Simulation summary

amorphous In-Zn oxide (In:Zn = 1:5), Zn atom (neighbours O at 1.84, 1.87 and 1.92 Å; nearest metal Zn at 2.89 Å; 2.66 Å from the defect) at an O vacancy (charge +2; the missing O was bonded to 3 In and 2 Zn; nearest metals In at 2.5 Å, In at 2.5 Å, Zn at 2.5 Å, In at 2.6 Å and Zn at 2.7 Å)
functional: HSE06 on r²SCAN geometries
remark: such values missed their lab check; a learned potential made the glass
quadrupole coupling C_Q of ⁶⁷Zn: 59.4 MHz
field-gradient asymmetry η: 0.36

α-cristobalite SiO2(101) surface with 4.9 single silanols/nm², etch step (*O)2Si(OH)2 + HF(g) → (*O)SiF(OH)2 + *OH (HF breaking the Si-O back bond; once the site has reacted with 1 H2O), 1.63 nm² cell
functional: r²SCAN+rVV10
remark: charges from the smooth valence density
total Bader charge of the atoms that came from the gas (at the transition state): -0.11 e
total Bader charge of the atoms that came from the gas (with the products adsorbed): -0.16 e

O⁻ formation from gaseous InOF by electron-induced ion-pair dissociation, leaving InF⁺
functional: r²SCAN-D4//ωB97X-D3(BJ)
remark: not checked against measurements
thermochemical threshold energy at 0 K: 10.58 eV

bare Cu(111), ethanethiol adsorbed, 0.88 nm² cell
functional: transition-state theory on r²SCAN+rVV10
Arrhenius activation energy of molecular desorption (250 °C): 0.84 eV
log10 of the prefactor of molecular desorption in s⁻¹ (250 °C): 16.3
log10 of the rate constant of molecular desorption in s⁻¹ (150 °C): 6.3
log10 of the rate constant of molecular desorption in s⁻¹ (250 °C): 8.3
log10 of the rate constant of molecular desorption in s⁻¹ (350 °C): 9.5
log10 of the rate constant of molecular desorption in s⁻¹ (450 °C): 10.4